With DFT-r2SCAN, we obtain for Al-on-Zn substitutional defect near the amorphous Al2O3/amorphous InGaZn4O7 heterointerface (within a-InGaZn4O7, 2.4 Å beyond interface 2, first shell of 4 O) (remark: one site in one model; shallow levels aren't counted) a stable charge across the gap of amorphous InGaZn4O7 of 1 e.

Calculations on indium interstitial close to the amorphous HfO2/amorphous InGaZn4O7 interface (2.7 Å into the amorphous HfO2 from interface 1, bonded to 5 O at charge +3, bonded to 2 Hf + 3 O at charge +1) with DFT-HSE06 (remark: one site in one model; shallow levels aren't counted) yield a stable charge across the gap of amorphous InGaZn4O7 of 3 e.